DFT results

- VZrHf2 (Imm2, no. 44), (001)-plane biaxial strain: -1%: PBEsol magnetic moment 0.4 μ_B/atom
- VNb2TaO10 (Pm, no. 6), P = 8 GPa: PBE+U hole conductivity effective mass (directional harmonic mean) 2.185 m_e
- GeSSe (P3m1, no. 156), (0001)-plane biaxial strain: -2.4%: PBE+D3 lowest Γ-point phonon frequency excluding acoustic modes (imaginary reported as negative) 101.5 cm-1
- Ga2MnSiO6 (P-6m2, no. 187): PBEsol enthalpy of formation -1.8 eV per atom
- B3N2As (P-6m2), on the lattice of B3N2P: r²SCAN+rVV10 calculated energy gap 0.0 eV
- omeiite (OsAs2) (Pnnm, no. 58): GW (G0W0@PBE) calculated lowest direct band-gap energy E_dir 1.258 eV
- Ge3Si3N8 (P-6, no. 174): LDA CBM effective mass 0.37 m_e
- Pb2SeTe (P2/m, no. 10), P2/m ordering: MACE-MPA-0 (machine-learned potential) cell volume per atom 33 Å³ per atom
- WGa3 (I4/mmm): PBEsol D(E) averaged from about 0.2 eV below to about 0.2 eV above EF 0.727 states/eV per atom, average Fermi velocity 3.525 10⁵ m/s
- SnReTe4 (P3m1, no. 156): LDA D(E) averaged from about 0.2 eV below to about 0.2 eV above EF 0.873 states/eV per atom
- hexagonal close-packed osmium, (0001)-plane biaxial strain: +0.75%: LDA D(E) averaged from about 0.2 eV below to about 0.2 eV above EF 0.584 states/eV per atom, average Fermi velocity 7.888 10⁵ m/s
- Ga2InSb3 (P6_3mc, no. 186): PBE+D3(BJ) cell volume per atom 31 Å³ per atom